Calculations on ordered AuBSe0.5S1.5 in C2 with DFT (r2SCAN) yield a convex hull distance ΔE_hull of 252 meV atom⁻¹, an atomization energy per atom of 3.92 eV/atom, a mass per unit volume of 7.33 g/cc and a ΔE_f with SOC of -0.084 eV/atom. Calculations on TaPt3 in Pmmn with DFT (r2SCAN) yield an electronic DOS at the Fermi energy of 0.50 per eV per atom. With DFT (r2SCAN), we obtain for CuAu14Zn in Amm2 a formation energy from the elements of -0.03 eV/atom. Calculations on Y8As3TeSe4 in R-3m with r2SCAN+rVV10 yield a real relative permittivity (n² − k²) at 633 nm of 0.90 and an imaginary part of the dielectric function at 633 nm of 1.8. Calculations on Rb2SrTa2O7 in I4/mmm with r2SCAN shifted to the HSE06 gap yield a n(0) of 1.94, an optical dielectric constant of 3.77, a n at 589 nm of 1.98, an optical birefringence (λ → ∞) of 0.051, a birefringence value (Δn) at λ = 589 nm of 0.051 and an Abbe value of 33. Calculations on Tl4InCl5 in I4 with hybrid DFT (HSE06) yield a calculated minimum vertical gap between the valence and conduction bands of 2.83 eV, a calculated band gap with SOC of 2.67 eV and a calculated spin-orbit-corrected direct band-gap energy of 2.67 eV. Calculations on SnBSe3 in P1 with r2SCAN+rVV10 yield a NN B–Se separation of 2.04 Å and a NN Sn–Se separation of 2.66 Å. With DFT (r2SCAN), we obtain for YAuZn4 in Cmcm an Y-site V_zz of 5.75 ×10²¹ V/m² and an EFG asymmetry parameter η at the Y site of 0.81. With r2SCAN+rVV10, we obtain for TlCdPuTe3 in Cmcm an energy separation between the spin-up and spin-down valence band maxima of 0.56 eV and an energy of the other spin channel's band edge above the conduction band minimum of 0.92 eV. Calculations on BaRhSn2Ge in I4mm with DFT (r2SCAN) yield a Ba 5d contribution to N(E_F) in states per eV per Ba atom of 0.32, a Rh 4d contribution to N(E_F) in states per eV per Rh atom of 0.43, a Sn 5s contribution to N(E_F) in states per eV per Sn atom of 0.086, a Sn 5p contribution to N(E_F) in states per eV per Sn atom of 0.38, a Ge 4s contribution to N(E_F) in states per eV per Ge atom of 0.031 and a Ge 4p contribution to N(E_F) in states per eV per Ge atom of 0.38. Calculations on IrAsTe in P21/c with DFT (r2SCAN) yield an effective mass of electrons of 0.47 m0. Calculations on C15H15FN4O2S2 in P-1 with r2SCAN+rVV10 yield a calculated band-gap energy of 2.81 eV.